First-principles data

Calculations on Fr2AsCl5 in I4mm with DFT-PBEsol (remark: without LO-TO splitting) yield a highest-frequency Γ mode without LO–TO splitting of 360 cm^-1.
Calculations on Si7C in P-4m2 (-1.6% (110) biaxial strain) with LAK yield an average volume per atom of 17.2 Å^3/atom.
With MN15-L, we obtain for LaAlTe2 in Pm an average electron effective mass of 0.36 m₀.
With DFT-PBEsol, we obtain for BeZnSeTe in P3m1 a ΘD (elastic) of 299.1 K.
With DFT-PBEsol, we obtain for Zr4TiNbN6 in P3m1 a softest optical mode frequency at q = 0 (negative if unstable) of 98.23 cm^-1.
Calculations on Cd2Zn3SSe4 in R3m with Stillinger-Weber (force field) yield an elastic stiffness c44 of 27.67 GPa, a Poisson's ratio (Hill) of 0.283, a longitudinal wave velocity of the polycrystalline aggregate of 4.503 km s⁻¹, a transverse sound velocity vt of the polycrystalline aggregate of 2.476 km s⁻¹ and a ΘD (elastic) of 284.4 K.
With DFT (LDA), we obtain for FeCoAl2 in Fm-3m a softest optical mode frequency at q = 0 (negative if unstable) of 247.0 cm^-1.
With HISS+SOC, we obtain for Ta3Si4 in I4/mmm an electronic density of states near the Fermi level (within about 0.2 eV) of 0.299 states/eV per atom.